Computed values

* As4Fe3Ni (space group P21/m, monoclinic): r²SCAN energy of formation -0.1 eV/atom
* Be2F6Mo (space group Amm2, orthorhombic): r2SCAN+U largest atomic moment 2.18 μB, magnetisation 0.00 T, lead of parallel spins over the best other order -13 meV per magnetic atom
* Co2S3Se (space group Pm, monoclinic), double counting: fixed, kelvin: 600: PBEsol+DMFT at 600 K with a fixed double counting, paramagnetic paramagnet's gap by DMFT 0.0 eV, mass enhancement by DMFT 2.7, electronic heat capacity coefficient γ by DMFT, per formula unit 45.2 mJ/(mol K²), paramagnet's largest lasting local moment along one axis by DMFT 0.9 μB, largest instantaneous local moment along one axis by DMFT 1.55 μB
* Ca5Ge6Pd6 (space group Im-3m, cubic): r²SCAN density 6.27 g/cm³, energy above competing phases -34 meV/atom, cohesive energy 4.25 eV/atom, states at Fermi level 0.30 per eV per atom
* CK2O3 (space group P63/mmc, hexagonal): HSE06 theoretical least direct gap 4.99 eV, density 2.28 g/cm³, energy above competing phases 8 meV/atom; vs experimental value: CK2O3 (monoclinic, P21/c): density 2.43 g/cm³ (given as specific gravity)
* Sr2Cu3O4Br2 (space group I4/mmm): r²SCAN largest atomic moment 0.66 μB
* Na5BiO5 (space group C2/m): r²SCAN net moment 0.0 μB/atom
* Cr2CuITe3 (space group Ima2, orthorhombic): r²SCAN energy of formation -0.4 eV/atom
* AgScTe2 (space group R-3m, rhombohedral): r²SCAN theoretical band gap 0.6 eV
* B4Ir9La2Pb2 (space group P6/mmm, hexagonal): r²SCAN net moment 0.0 μB/atom
* LaMnNi4 (space group Cmmm), transition: Curie: PBE force theorem, mean field mean-field Curie temperature by the force theorem 441 K
* Br7TeV3 (space group P1, triclinic): r2SCAN+U+rVV10 fit to orders, mean field mean-field Curie temperature by the fit to orders 172 K
* CsAg3S2 (space group R-3m): HSEsol energy of formation -0.5 eV/atom
* Mn2F3 (space group P-3m1): r2SCAN+U net moment 0.0 μB/atom
* Mo3O8Zn2 (space group R3m, rhombohedral): r2SCAN+D4 net moment 0.0 μB/atom
* LaLiO2 (space group I41/amd, tetragonal): r2SCAN+rVV10 net moment 0.0 μB/atom
* ZnPdF6 (space group R-3): HSE06 theoretical band gap 3.9 eV
* Be4MnZn (space group F-43m, cubic): PBE largest atomic moment 2.56 μB, magnetisation 0.55 T, size of the spin polarisation at Fermi level 67 %, lead of parallel spins over the best other order 94 meV per magnetic atom
* K4EuSi2Te6 (space group R3): PBE largest atomic moment 6.87 μB, magnetisation 0.17 T, lead of parallel spins over the best other order 0.0 meV per magnetic atom
* CsCdBr3 (space group Imma), gap: HSE06, wavelength: 589, thickness: 500: r2SCAN+rVV10 theoretical Kane energy of the transition across the least direct gap 0.00 eV
* MnO4Pt (space group P2/m, monoclinic): r²SCAN largest atomic moment 2.43 μB, magnetisation 0.00 T, lead of parallel spins over the best other order -9 meV per magnetic atom
* Si3F10 (space group Cm): r2SCAN+D4 density 2.37 g/cm³, energy above competing phases 43 meV/atom
* Br9Nb2S4Tl5 (space group Immm, orthorhombic): r2SCAN+rVV10 volume 29 Å³/atom
* CsMo2O3(PO4)2 (space group P21/c): r2SCAN+U net moment 0.0 μB/atom
* AgAuBr2Cl2 (space group C2/c, monoclinic): HSE06 theoretical band gap 1.6 eV
* BO4P (space group Cc, monoclinic): PBE0 net moment 0.0 μB/atom
* Ba3LaTe5 (space group P63/mcm, hexagonal): PBE density 5.82 g/cm³, energy above competing phases 87 meV/atom, cohesive energy 4.03 eV/atom, states at Fermi level 0.11 per eV per atom
* ErPdSn (space group Pnma, orthorhombic): PBE shear modulus 35.8 GPa, Young's modulus 95 GPa
* F6MnTi (space group R-3, rhombohedral): r²SCAN volume 14 Å³/atom
* MoO6Rh2 (space group P2, monoclinic): HSE06 theoretical band gap 0.9 eV
* Cl6CsNiW (space group P312, trigonal): r2SCAN+U+rVV10 theoretical band gap 2.5 eV
* CrF6MgRb2 (space group P4/mmm, tetragonal): r2SCAN+U energy of formation -3.2 eV/atom